Calculated properties

AgCu2I4 (space group P-42m), +1.2% biaxial strain in the (001) plane / DFT (r2SCAN) / strain energy: 0.733 meV atom⁻¹ / mean in-plane stress (negative in compression): 0.307 GPa
ordered Sn0.5Si0.125Ge0.375 (space group Cm, No. 8), ε = +1% along [001], all other strain components zero / DFT (r2SCAN) / strain energy: 0.980 meV atom⁻¹ / applied uniaxial stress (σ > 0 for tension): 1.091 GPa
pyrochlore Ti2Lu2O7, uniaxial [001] strain of -1% / PET-OMAD-S+D3(BJ) (machine-learned potential) / strain energy: 1.092 meV atom⁻¹ / applied uniaxial stress (σ > 0 for tension): -3.108 GPa
AlGa5P4As2 (space group P3m1, No. 156), uniaxial [11-20] strain of +1% / GFN1-xTB (tight binding) / strain energy: 0.485 meV atom⁻¹ / applied uniaxial stress (σ > 0 for tension): 0.658 GPa